Calculated properties

GGA-PBEsol predicts that monoclinic TiSnPb₂O₆ (#14) has a hole mass (harmonic mean over directions) of 0.743 m_e.

r2SCAN meta-GGA predicts that Ag2AlInTe4 (I-4) has a hole mass (harmonic mean over directions) of 0.257 m_e.

GGA-PBEsol gives orthorhombic SnGeSi₂O₈ (#71) (pressure: 3 GPa) a hole mass (harmonic mean over directions) of 1.295 m_e.

GGA-PBE gives orthorhombic Al₂Ga₃As₅ (#44) a hole mass (harmonic mean over directions) of 0.149 m_e.

SCAN gives HfO2 (P42/nmc) (-1% biaxial strain in the (001) plane) (remark: doubtful) a hole mass (harmonic mean over directions) of 1.232 m_e.

GGA-PBEsol gives monoclinic Ga₅P₃As₂ (#8) a hole mass (harmonic mean over directions) of 0.157 m_e.

PW91 gives CsTlGe2Cl6 (P4/mmm) a hole mass (harmonic mean over directions) of 0.063 m_e.

r2SCAN meta-GGA predicts that tetragonal sodium lanthanum titanate (#123) (lattice fixed to that of NaLaZr₂O₆) (remark: doubtful) has a hole mass (harmonic mean over directions) of 1.602 m_e.

PBE+D3(BJ) predicts that orthorhombic CuAgO (#63) (-1.5% (100) biaxial strain) has a hole mass (harmonic mean over directions) of 0.939 m_e.

GGA-PBE gives BaSnPCl (R3m) a hole mass (harmonic mean over directions) of 0.862 m_e.

GGA-PBEsol predicts that ScIn2AlO6 (R3) (remark: doubtful) has a hole mass (harmonic mean over directions) of 1.536 m_e.

PW91 predicts that tetragonal CdLi₂SiTe₄ (#82) ([100], [001] shear strain component = +6.75%) has a hole mass (harmonic mean over directions) of 0.407 m_e.

r2SCAN meta-GGA gives monoclinic SnSi₅Ge₆ (#6) (under uniaxial strain of -0.8% in the [100] direction) a hole mass (harmonic mean over directions) of 0.147 m_e, an energy relative to the unstrained cell of 0.690 meV/atom and a uniaxial stress, positive in tension of -1.151 GPa.

r²SCAN+rVV10 predicts that cubic K2SnBr6 (Fm-3m) (on the lattice of K2SeBr6) (remark: doubtful) has a hole mass (harmonic mean over directions) of 1.133 m_e.

GFN1-xTB (tight binding) predicts that titanium dioxide(B) (#12) (-3% (001) biaxial strain) (remark: doubtful) has a hole mass (harmonic mean over directions) of 2.941 m_e. Experiment gives unstrained TiO2 (anatase, I41/amd) a hole mass of 0.8 m_e (298 K).

mBJ gives rhombohedral nickel oxide (#166) (remark: doubtful) a hole mass (harmonic mean over directions) of 1.329 m_e. As measured, NiO (rocksalt, Fm-3m) has a hole mass of 6 m_e.

AM05 gives orthorhombic GaBO₂S (#46) ([010], [001] shear strain component = +3.6%) (remark: doubtful) a hole mass (harmonic mean over directions) of 2.867 m_e.

r2SCAN meta-GGA gives trigonal HgCd₇Se₈ (#156) a hole mass (harmonic mean over directions) of 0.257 m_e.

GGA-PBEsol gives monoclinic AlGa₂LuO₆ (#8) (remark: doubtful) a hole mass (harmonic mean over directions) of 2.734 m_e.

r2SCAN meta-GGA gives orthorhombic Sn₂HfSiO₈ (#47) (-2% (001) biaxial strain) a hole mass (harmonic mean over directions) of 2.084 m_e, an energy relative to the unstrained cell of 19.76 meV/atom and a mean in-plane stress, positive in tension of -14.27 GPa.

GGA-PBEsol gives orthorhombic Ti₂SnPb₃O₉ (#65) (remark: doubtful) a hole mass (harmonic mean over directions) of 0.490 m_e.

GGA-PBEsol gives monoclinic InGa₄P₃As₂ (#8) a hole mass (harmonic mean over directions) of 0.143 m_e.

GGA-PBE gives Zn2SeTe (P3m1) (-3.6% uniaxial strain along [0001], other dimensions held) a hole mass (harmonic mean over directions) of 0.258 m_e, an energy relative to the unstrained cell of 11.44 meV/atom and a uniaxial stress, positive in tension of -3.765 GPa.

GGA-PBE predicts that trigonal TiSnS₄ (#156) (lattice fixed to that of SnGeS₄) has a hole mass (harmonic mean over directions) of 0.231 m_e.

DFT-LDA gives orthorhombic lanthanum aluminate (#74) a hole mass (harmonic mean over directions) of 1.559 m_e.

LAK gives Ba2TiZrO6 (P4/mmm) (-2% uniaxial strain along [100]) a hole mass (harmonic mean over directions) of 1.398 m_e.

r2SCAN meta-GGA gives orthorhombic Na₆Cl₅Br (#65) a hole mass (harmonic mean over directions) of 1.397 m_e.

GLLB-SC predicts that tetragonal calcium titanate perovskite (under uniaxial strain of -3% in the [110] direction) has a hole mass (harmonic mean over directions) of 0.825 m_e.

r2SCAN meta-GGA predicts that monoclinic sodium chromite (#12) (under uniaxial strain of +3% in the [001] direction) has a hole mass (harmonic mean over directions) of 2.544 m_e and a largest spin moment on one atom of 2.816 μB.

r2SCAN meta-GGA gives 2H-silicon carbide (+1.5% (0001) biaxial strain) a hole mass (harmonic mean over directions) of 0.579 m_e, an energy relative to the unstrained cell of 8.862 meV/atom and a mean in-plane stress, positive in tension of 8.887 GPa. When SiC (6H, P63mc) is measured, the hole mass is 1 m_e (p-type, Hall measurements).

TPSS predicts that Al4PAs3 (Pm) has a hole mass (harmonic mean over directions) of 0.334 m_e.

GFN1-xTB (tight binding) gives rhombohedral GeSi₇ (#160) a hole mass (harmonic mean over directions) of 0.284 m_e.